DFT results

At the DFT (r2SCAN) level, Bi₂Hf [P4/nmm] shows a computed bandgap energy of 0.00 eV.
According to hybrid DFT (HSE06), AlSiSrZn₂ (100) [I4mm] (4.2 Å thick) has a computed bandgap energy of 0.00 eV.
According to DFT (r2SCAN), AgCdInSe₃ (010) [Cm] (4.3 Å thick) has a computed bandgap energy of 1.78 eV.
At the GW (G0W0 from PBEsol) level, Be₂MgS₃ (010) [Cc] (5.5 Å thick) shows a computed bandgap energy of 5.03 eV.